the reaction MoHCp(CO)3* + O* → MoH(CO)3* + cyclo[CH(O)CHCHCHCH]* on Mo(110) precovered with 11.4 O per nm², 1.75 nm² cell by optB88-vdW//rev-vdW-DF2 (remark: the same calculation in rev-vdW-DF2 missed its lab check on clean surfaces' barriers; the layer has a lower arrangement that the search missed; the barrier may be far too high, as the path may not begin at the reactant's lowest pose; only an estimate, as no saddle converged; the clean surface's cell may differ in width; the clean surface's value is doubtful) -> energy of the transition state less that on the clean surface, both relative to the gas 3.57 eV
the reaction Ru(acac)2(CO)2* → Ru(CH3C(O)CC(CH3)O)(acac)(CO)2* + H* on Al-terminated RuAl(100) precovered with 4.3 C2H5 per nm², 1.61 nm² cell, acac: acetylacetonate by optB88-vdW//rev-vdW-DF2 (remark: the same calculation in rev-vdW-DF2 missed its lab check on clean surfaces' barriers; it binds differently on the clean surface) -> energy of the transition state less that on the clean surface, both relative to the gas 1.87 eV
reaction Rh(acac)(cod)* → Rh(cod)* + acac* on Rh(111) precovered with 7.6 O per nm², 1.57 nm² cell, acac: acetylacetonate, cod: 1,5-cyclooctadiene by RPBE//rev-vdW-DF2 (remark: the layer has a lower arrangement that the search missed; the layer rearranges into a higher form than its reference, and a lower one may exist; the search may have missed a lower arrangement of the layer; the clean surface's value is doubtful) -> energy of the transition state less that on the clean surface, both relative to the gas 1.91 eV
reaction Cu(hfac)(vtms)* → Cu(vtms)* + hfac* on Al-terminated θ-CuAl2(001) precovered with 13.7 H per nm², 1.83 nm² cell, hfac: hexafluoroacetylacetonate, vtms: vinyltrimethylsilane, SiC5H12 by RPBE//rev-vdW-DF2 (remark: the surface itself rearranges; the layer rearranges into a higher form than its reference, and a lower one may exist; may include a further rebuilding of the surface; it binds differently on the clean surface; the top lies below the separated reactants or products) -> energy of the transition state less that on the clean surface, both relative to the gas 1.03 eV
reaction SiH3CH3* → CH3* + SiH3* on Ni-terminated δ-Ni2Si(100) (axes b < a < c) precovered with 5.7 CO per nm², simulation cell of 1.05 nm² in the surface plane by RPBE//rev-vdW-DF2 (remark: the layer rearranges into a higher form than its reference, and a lower one may exist; only an estimate, as no saddle converged; the clean surface's value is doubtful) -> energy of the transition state less that on the clean surface, both relative to the gas 1.48 eV
H transfer to the surface (SiH<sub>3</sub>CH<sub>3</sub>* → SiH<sub>2</sub>CH<sub>3</sub>* + H*) on the Si-terminated (112) slab of tetragonal WSi<sub>2</sub> with a preadsorbed O layer of 12.9 atoms nm⁻², simulation cell of 1.24 nm² in the surface plane by RPBE//rev-vdW-DF2 (remark: the surface itself rearranges; may include a further rebuilding of the surface; it binds differently on the clean surface) -> energy of the transition state less that on the clean surface, both relative to the gas 0.85 eV
dissociation of adsorbed CH<sub>3</sub>OH into adsorbed CH<sub>3</sub>O and H on Ru(10-15) at an EtCp precoverage of 1.8 nm⁻², simulation cell of 1.69 nm² in the surface plane by rev-vdW-DF2 (remark: this method missed its lab check on clean surfaces' barriers; the clean surface's cell may differ in width) -> energy of the transition state less that on the clean surface, both relative to the gas 0.34 eV
surface reaction SiHCl<sub>3</sub>(ads) → SiCl<sub>3</sub>(ads) + H(ads) on Ni/Si-terminated NiSi(111) initially covered with 6.9 Cl adatoms per nm², simulation cell of 1.16 nm² in the surface plane by rev-vdW-DF2 (remark: this method missed its lab check on clean surfaces' barriers; the barrier may be too high, as the path starts above the reactants' lowest state; the layer rearranges into a higher form than its reference, and a lower one may exist; it binds differently on the clean surface) -> energy of the transition state less that on the clean surface, both relative to the gas 0.83 eV
dissociation of adsorbed SiH<sub>4</sub> into adsorbed SiH<sub>3</sub> and H on the Ta-covered, Si-terminated TaSi<sub>2</sub>(10-12) surface (17.7 Ta nm⁻²), simulation cell of 1.53 nm² in the surface plane by RPBE//rev-vdW-DF2 (remark: the layer has a lower arrangement that the search missed; the clean surface's value is doubtful) -> energy of the transition state less that on the clean surface, both relative to the gas -2.01 eV
reaction Si<sub>3</sub>H<sub>8</sub>* → SiH<sub>3</sub>SiH<sub>2</sub>* + SiH<sub>3</sub>* on the Co/Si termination of CoSi(100) precovered by iPr-amd at 1.3 per nm², 1.56 nm² cell, iPr-amd: N,N'-diisopropylacetamidinate by r²SCAN+rVV10//rev-vdW-DF2 (remark: the same calculation in rev-vdW-DF2 missed its lab check on clean surfaces' barriers; the slab's lower magnetic state isn't used; the clean surface's cell may differ in width) -> energy of the transition state less that on the clean surface, both relative to the gas 0.27 eV
reaction NiCp(NO)* → Ni(Cp)* + NO* on Si-terminated NiSi2(111) precovered with 2.6 N(CH3)2 per nm², simulation cell of 1.15 nm² in the surface plane by optB88-vdW//rev-vdW-DF2 (remark: the same calculation in rev-vdW-DF2 missed its lab check on clean surfaces' barriers; it binds differently on the clean surface) -> energy of the transition state less that on the clean surface, both relative to the gas 0.09 eV
the reaction SiH3CH3* → CH3* + SiH3* on Si-terminated tetragonal MoSi2(112) precovered with 16.9 F per nm², 1.24 nm² cell by r²SCAN+rVV10//rev-vdW-DF2 (remark: the same calculation in rev-vdW-DF2 missed its lab check on clean surfaces' barriers; the layer has a lower arrangement that the search missed; the surface itself rearranges; the layer rearranges into a higher form than its reference, and a lower one may exist; may include a further rebuilding of the surface; the clean surface was searched harder than the layer; it binds differently on the clean surface) -> energy of the transition state less that on the clean surface, both relative to the gas 2.38 eV